Calculated properties

otherwise Br-terminated Si(001)-(2×1), reaction SiH2Cl2(g) → SiH2Cl* + Cl* (dissociative adsorption) at the two atoms of one dimer (bare Si and bare Si), surface cell area 2.36 nm² by HSE06-D3(BJ)//r²SCAN+rVV10 with a ωB97M-V cluster correction (remark: not checked against measurements) → adsorption energy before reaction (negative if bound) -0.83 eV, E_rxn (product vs. separated reactants) -2.28 eV
α-cristobalite SiO₂(101) surface with a single-silanol density of 4.9 nm⁻², reaction O-AlMe(OiPr)* + H → O-AlMe(OCMe2)* + H2 (hydrogen abstraction by a radical; following O-H* + AlMe2(OiPr) → O-AlMe(OiPr)* + CH4; the grafted Al is bonded to one O and one OH of the surface), surface cell area 1.63 nm² by HSE06-D3(BJ)//r²SCAN+rVV10 (remark: not checked against measurements) → adsorption energy before reaction (negative if bound) 0.06 eV, E(separated products) − E(separated reactants) -0.38 eV, reaction energy excluding product desorption (separated reactants to adsorbed products) -0.46 eV, energy cost of desorbing the gaseous product from the surface 0.08 eV